First-principles data

tetragonal (P42/nmc) ZrO2 with Si on 6.25% of the cation sites, clamped to the polar phase's (001) plane at -3% biaxial strain, in its own lowest orientation, one quasi-random Zr30Si2O64 cell by HSE06 on r2SCAN+rVV10 geometries (remark: not checked against measurements; the tetragonal cell is distorted, and is tetragonal only on average) => shift of the highest occupied level from its position in the polar Pca2_1 film, using anion alignment -0.20 eV, conduction-band offset relative to the polar Pca21 film (anion-aligned) 0.14 eV
Pca2₁ Hf0.5Zr0.5O2 with 6.25% Gd on cation sites, compensated by vacancies on 1.56% of O sites, coherent with the (111) plane of the polar phase at +1% biaxial strain, in its own most stable orientation, one SQS supercell (Hf15Zr15Gd2O63) by HSE06 on r2SCAN+rVV10 geometries (remark: not checked against measurements; 4f levels left out) => shift of the highest occupied level from its position in the polar Pca2_1 film, using anion alignment 0.00 eV, conduction-band offset relative to the polar Pca21 film (anion-aligned) 0.00 eV
antipolar orthorhombic (Pbca) HfO2 with Sr on 3.12% of the cation sites and compensating vacancies on 1.56% of the O sites, clamped to the polar phase's (001) plane at -1% biaxial strain, in its own lowest orientation, one quasi-random Hf31SrO63 cell by HSE06 on r2SCAN+rVV10 geometries (remark: not checked against measurements) => shift of the highest occupied level from its position in the polar Pca2_1 film, using anion alignment -0.10 eV, conduction-band offset relative to the polar Pca21 film (anion-aligned) 0.32 eV
HfO2:Ba (3.12 cat%) in the monoclinic P21/c phase with compensating V_O on 1.56% of sites, coherent with the (111) plane of the polar phase at +2% biaxial strain, in its own most stable orientation, one SQS supercell (Hf31BaO63) by HSE06 on r2SCAN+rVV10 geometries (remark: not checked against measurements) => shift of the highest occupied level from its position in the polar Pca2_1 film, using anion alignment -0.02 eV, conduction-band offset relative to the polar Pca21 film (anion-aligned) -0.04 eV
Ce-doped antipolar orthorhombic Pbca Hf0.5Zr0.5O2 with 6.25% of the cation sites occupied by Ce, coherent with the (001) plane of the polar phase at -1% biaxial strain, in its own most stable orientation, one SQS supercell (Hf15Zr15Ce2O64) by HSE06 on r2SCAN+rVV10 geometries (remark: not checked against measurements) => shift of the highest occupied level from its position in the polar Pca2_1 film, using anion alignment -0.12 eV, conduction-band offset relative to the polar Pca21 film (anion-aligned) 0.00 eV
Si-doped antipolar orthorhombic Pbca Hf0.5Zr0.5O2 with 6.25% of the cation sites occupied by Si, coherent with the (111) plane of the polar phase at 0% biaxial strain, in its own most stable orientation, one SQS supercell (Hf15Zr15Si2O64) by HSE06 on r2SCAN+rVV10 geometries (remark: not checked against measurements) => shift of the highest occupied level from its position in the polar Pca2_1 film, using anion alignment 0.08 eV, conduction-band offset relative to the polar Pca21 film (anion-aligned) -0.27 eV
Pca2₁ Hf0.5Zr0.5O2 with 6.25% Y on cation sites, compensated by vacancies on 1.56% of O sites, coherent with the (111) plane of the polar phase at -2% biaxial strain, in its own most stable orientation, one SQS supercell (Hf15Zr15Y2O63) by HSE06 on r2SCAN+rVV10 geometries (remark: not checked against measurements) => shift of the highest occupied level from its position in the polar Pca2_1 film, using anion alignment 0.00 eV, conduction-band offset relative to the polar Pca21 film (anion-aligned) 0.00 eV
monoclinic (P21/c) Hf0.5Zr0.5O2 with Mg on 3.12% of the cation sites and compensating vacancies on 1.56% of the O sites, clamped to the polar phase's (111) plane at -1% biaxial strain, in its own lowest orientation, one quasi-random Zr16Hf15MgO63 cell by HSE06 on r2SCAN+rVV10 geometries (remark: not checked against measurements; the monoclinic phase is strongly distorted) => shift of the highest occupied level from its position in the polar Pca2_1 film, using anion alignment -0.06 eV, conduction-band offset relative to the polar Pca21 film (anion-aligned) 0.18 eV
Pca2₁ ZrO2 with 3.12% Ca on cation sites, compensated by vacancies on 1.56% of O sites, coherent with the (001) plane of the polar phase at +3% biaxial strain, in its own most stable orientation, one SQS supercell (Zr31CaO63) by HSE06 on r2SCAN+rVV10 geometries (remark: not checked against measurements) => shift of the highest occupied level from its position in the polar Pca2_1 film, using anion alignment -0.02 eV, conduction-band offset relative to the polar Pca21 film (anion-aligned) 0.06 eV
antipolar orthorhombic (Pbca) Hf0.5Zr0.5O2 with Ti on 6.25% of the cation sites, clamped to the polar phase's (111) plane at 0% biaxial strain, in its own lowest orientation, one quasi-random Hf15Zr15Ti2O64 cell by HSE06 on r2SCAN+rVV10 geometries (remark: not checked against measurements) => shift of the highest occupied level from its position in the polar Pca2_1 film, using anion alignment -0.11 eV, conduction-band offset relative to the polar Pca21 film (anion-aligned) -0.14 eV
antipolar orthorhombic (Pbca) Hf0.5Zr0.5O2 with Ca on 3.12% of the cation sites and compensating vacancies on 1.56% of the O sites, clamped to the polar phase's (001) plane at +1% biaxial strain, in its own lowest orientation, one quasi-random Zr16Hf15CaO63 cell by HSE06 on r2SCAN+rVV10 geometries (remark: not checked against measurements) => shift of the highest occupied level from its position in the polar Pca2_1 film, using anion alignment -0.12 eV, conduction-band offset relative to the polar Pca21 film (anion-aligned) 0.28 eV
Pca2₁ HfO2 with an uncompensated oxygen-vacancy concentration of 1.56% of the O sublattice, lattice-matched to the (001) plane of the polar phase at +2% biaxial strain, in its own lowest-energy orientation, Hf32O63 supercell by HSE06 on r2SCAN+rVV10 geometries (remark: not checked against measurements) => shift of the highest occupied level from its position in the polar Pca2_1 film, using anion alignment -0.04 eV, conduction-band offset relative to the polar Pca21 film (anion-aligned) -0.01 eV
polar orthorhombic (Pca21) ZrO2 with Mg on 3.12% of the cation sites and compensating vacancies on 1.56% of the O sites, clamped to the polar phase's (111) plane at +3% biaxial strain, in its own lowest orientation, one quasi-random Zr31MgO63 cell by HSE06 on r2SCAN+rVV10 geometries (remark: not checked against measurements; the polar phase is strongly distorted; the best-oriented polar phase is strongly distorted) => shift of the highest occupied level from its position in the polar Pca2_1 film, using anion alignment 0.00 eV, conduction-band offset relative to the polar Pca21 film (anion-aligned) 0.00 eV
nonpolar orthorhombic Pbcn polymorph of HfO2 at an Sc cation fraction of 6.25% and a compensating O-vacancy site fraction of 1.56%, coherent with the (001) plane of the polar phase at -3% biaxial strain, in its own most stable orientation, one SQS supercell (Hf30Sc2O63) by HSE06 on r2SCAN+rVV10 geometries (remark: not checked against measurements) => shift of the highest occupied level from its position in the polar Pca2_1 film, using anion alignment -0.47 eV, conduction-band offset relative to the polar Pca21 film (anion-aligned) -0.18 eV
Hf0.5Zr0.5O2:Ge (Pca2₁, Ge on 6.25% of cation sites), coherent with the (001) plane of the polar phase at -3% biaxial strain, in its own most stable orientation, one SQS supercell (Hf15Zr15Ge2O64) by HSE06 on r2SCAN+rVV10 geometries (remark: not checked against measurements) => shift of the highest occupied level from its position in the polar Pca2_1 film, using anion alignment -0.09 eV, conduction-band offset relative to the polar Pca21 film (anion-aligned) 0.09 eV
tetragonal (P42/nmc) phase of ZrO2 doped with Sr on 3.12% of cation sites, with 1.56% of the O sites vacant for charge compensation, coherent with the (111) plane of the polar phase at 0% biaxial strain, in its own most stable orientation, one SQS supercell (Zr31SrO63) by HSE06 on r2SCAN+rVV10 geometries (remark: not checked against measurements) => shift of the highest occupied level from its position in the polar Pca2_1 film, using anion alignment -0.03 eV, conduction-band offset relative to the polar Pca21 film (anion-aligned) 0.45 eV
tetragonal (P42/nmc) HfO2 with Si on 6.25% of the cation sites, clamped to the polar phase's (001) plane at 0% biaxial strain, in its own lowest orientation, one quasi-random Hf30Si2O64 cell by HSE06 on r2SCAN+rVV10 geometries (remark: not checked against measurements; the tetragonal cell is distorted, and is tetragonal only on average) => shift of the highest occupied level from its position in the polar Pca2_1 film, using anion alignment -0.09 eV, conduction-band offset relative to the polar Pca21 film (anion-aligned) 0.06 eV
HfO2:Ti (Pca2₁, Ti on 6.25% of cation sites), coherent with the (111) plane of the polar phase at +3% biaxial strain, in its own most stable orientation, one SQS supercell (Hf30Ti2O64) by HSE06 on r2SCAN+rVV10 geometries (remark: not checked against measurements) => shift of the highest occupied level from its position in the polar Pca2_1 film, using anion alignment 0.00 eV, conduction-band offset relative to the polar Pca21 film (anion-aligned) 0.00 eV
polar orthorhombic (Pca21) Hf0.5Zr0.5O2, clamped to the polar phase's (111) plane at -3% biaxial strain, in its own lowest orientation, one quasi-random Hf16Zr16O64 cell by HSE06 on r2SCAN+rVV10 geometries (remark: not checked against measurements) => shift of the highest occupied level from its position in the polar Pca2_1 film, using anion alignment 0.00 eV, conduction-band offset relative to the polar Pca21 film (anion-aligned) 0.00 eV
Hf0.5Zr0.5O2:Sc (6.25 cat%) in the monoclinic P21/c phase with compensating V_O on 1.56% of sites, coherent with the (111) plane of the polar phase at +3% biaxial strain, in its own most stable orientation, one SQS supercell (Hf15Zr15Sc2O63) by HSE06 on r2SCAN+rVV10 geometries (remark: not checked against measurements) => shift of the highest occupied level from its position in the polar Pca2_1 film, using anion alignment -0.19 eV, conduction-band offset relative to the polar Pca21 film (anion-aligned) -0.11 eV
antipolar orthorhombic (Pbca) ZrO2 with Sc on 6.25% of the cation sites and compensating vacancies on 1.56% of the O sites, clamped to the polar phase's (111) plane at +2% biaxial strain, in its own lowest orientation, one quasi-random Zr30Sc2O63 cell by HSE06 on r2SCAN+rVV10 geometries (remark: not checked against measurements) => shift of the highest occupied level from its position in the polar Pca2_1 film, using anion alignment -0.07 eV, conduction-band offset relative to the polar Pca21 film (anion-aligned) 0.02 eV
t-ZrO2 (P42/nmc), pinned to the (001) surface mesh of the polar phase at -2% biaxial strain, own lowest-energy film orientation by HSE06 on r2SCAN+rVV10 geometries (remark: not checked against measurements) => shift of the highest occupied level from its position in the polar Pca2_1 film, using anion alignment -0.16 eV, conduction-band offset relative to the polar Pca21 film (anion-aligned) 0.02 eV
Ce-doped monoclinic HfO2 (P21/c) with 6.25% of cation sites substituted, coherent with the (001) plane of the polar phase at +2% biaxial strain, in its own most stable orientation, one SQS supercell (Hf30Ce2O64) by HSE06 on r2SCAN+rVV10 geometries (remark: not checked against measurements) => shift of the highest occupied level from its position in the polar Pca2_1 film, using anion alignment 0.07 eV, conduction-band offset relative to the polar Pca21 film (anion-aligned) 0.28 eV
tetragonal (P42/nmc) HfO2, clamped to the polar phase's (001) plane at -2% biaxial strain, in its own lowest orientation by HSE06 on r2SCAN+rVV10 geometries (remark: not checked against measurements) => shift of the highest occupied level from its position in the polar Pca2_1 film, using anion alignment -0.12 eV, conduction-band offset relative to the polar Pca21 film (anion-aligned) -0.02 eV